Calculated properties

1. FeCo3Si4 in R3, neutral Si_Fe defect, relative to the pure elements, supercell of 32 atoms: DFT-LDA (remark: doubtful: it includes the strain energy of another functional's geometry) formation energy 2.32 eV
2. GaAl3As4 in Cm, neutral Al-on-As antisite (site 1 of 8), 32-atom cell, from the pure elements: r²SCAN (remark: doubtful) formation energy 3.85 eV